Calculated properties

aqueous-phase [Au(C2H7NO)(H2O)]+, linear, singlet, ligand bound by 1 amine N, protonated at alcohol O; ligand, in any protonation state: ethanolamine | B3LYP-D4/C-PCM with no outer waters | gold–amine nitrogen bond length: 2.050 Å | Au–OH₂ distance: 2.098 Å